Calculated properties

With r²SCAN, we obtain for the neutral point defect V_Pt (site 4 of 5) in tetragonal TiFePt14 (space group No. 123) (32-atom cell) a mean outward displacement of first-shell atoms from the defect site of -0.073 Å and a largest host-atom relaxation distance of 0.074 Å. Calculations on L12 Ag3In with optB88-vdW yield a DOS near EF (about ±0.4 eV) of 0.332 states/eV per atom. Calculations on the (110) facet of tetragonal Pd3CuGa2 (space group No. 123) (8.9 Å film) with LDA yield a DOS near EF (about ±0.2 eV) of 0.391 states/eV per atom. Calculations on the point defect C_P in tetragonal CrPd5P (space group No. 123) (1 in 4) with LDA yield a DOS near EF (about ±0.4 eV) of 0.701 states/eV per atom, a spin polarization around the Fermi energy of 71.91 %, a net spin magnetic moment per cell of 12.48 μB and a largest on-site spin moment of 2.939 μB. With MACE-MPA-0 (machine-learned potential), we obtain for the (10-10) surface of CaSn2Te3 (space group P-3m1) (7.7 Å film) a surface formation energy of 0.3 J m-2. With HSE, we obtain for the neutral point defect N_i in tetragonal Mg2MnAu9 (space group No. 123) (24-atom cell, from the pure elements) (remark: doubtful: it includes the strain energy of another functional's geometry) an E_form of 3.1 eV. Calculations on the (010) facet of monoclinic Sn6AsTe3S2 (space group No. 12) (12.7 Å film) with r²SCAN yield a vacuum work function of 4.6 eV. With LDA, we obtain for CsZnInCl6 (space group P312) (remark: doubtful) a hole effective mass mh* harmonically averaged over directions of 2.965 m0.